First-principles data

ωB97M-V/C-PCM//B3LYP-D4 with no outer waters and a literature proton hydration energy predicts that the aqueous half-reaction [Fe(CN)(H2O)5]²⁺ + e⁻ ⇌ [Fe(CN)(H2O)5]⁺ (ligand, in any protonation state: cyanide) (remark: the same calculation in ωB97M-V/SMD missed its lab check) has a standard redox potential (vs. SHE) of 2.20 V.
PBE0-D3(BJ)/SMD//B3LYP-D4 with no outer waters gives the aqueous half-reaction [Ge(OH)3(H2O)2]⁺ + 2 H⁺ + 2 e⁻ ⇌ [Ge(OH)(H2O)3]⁺ + H2O (remark: the same calculation in ωB97M-V/SMD missed its lab check; the method's mean absolute error on like measurements is 0.38 V) a standard redox potential (vs. SHE) of -0.11 V.
ωB97M-V/SMD//B3LYP-D4 with no outer waters predicts that the aqueous half-reaction [MoOF2(OH)(H2O)2] + H⁺ + e⁻ ⇌ [MoF2(OH)2(H2O)2] (remark: this method missed its lab check; the method's mean absolute error on like measurements is 0.49 V; a structure keeps a stray imaginary mode) has a standard redox potential (vs. SHE) of -0.13 V.
ωB97M-V/C-PCM//B3LYP-D4 with no outer waters gives the aqueous half-reaction [RuO2F2(H2O)] + H2O + 2 H⁺ + 2 e⁻ ⇌ [RuF2(OH)2(H2O)2] (remark: the same calculation in ωB97M-V/SMD missed its lab check) a standard redox potential (vs. SHE) of 1.49 V.
ωB97M-V/SMD//B3LYP-D4 with 12 explicit outer waters gives the aqueous half-reaction [RuO(H2O)5]²⁺ + H⁺ + e⁻ ⇌ [Ru(OH)(H2O)5]²⁺ (remark: the method's mean absolute error on like measurements is 0.19 V) a standard redox potential (vs. SHE) of 1.32 V.
PBE0-D3(BJ)/SMD//B3LYP-D4 with no outer waters and a literature proton hydration energy predicts that the aqueous half-reaction [Cu(C6H4NO2)(H2O)4]⁺ + e⁻ ⇌ [Cu(C6H4NO2)(H2O)] + 3 H2O (ligand, in any protonation state: picolinate) (remark: the same calculation in ωB97M-V/SMD missed its lab check; the method's mean absolute error on like measurements is 0.38 V; a structure keeps a stray imaginary mode) has a standard redox potential (vs. SHE) of 0.23 V.
r2SCAN-D4/SMD//B3LYP-D4 with 12 explicit outer waters gives the aqueous half-reaction [Ru(C2H8N2)(H2O)4]³⁺ + e⁻ ⇌ [Ru(C2H8N2)(H2O)4]²⁺ (ligand, in any protonation state: ethylenediamine) (remark: the method's mean absolute error on like measurements is 0.30 V) a standard redox potential (vs. SHE) of -0.34 V.
r2SCAN-D4/SMD//B3LYP-D4 with no outer waters and a literature proton hydration energy gives the aqueous half-reaction [Cr(OH)2(H2O)4]⁺ + e⁻ ⇌ [Cr(OH)2(H2O)3] + H2O (remark: the same calculation in ωB97M-V/SMD missed its lab check; the method's mean absolute error on like measurements is 0.26 V) a standard redox potential (vs. SHE) of -1.27 V.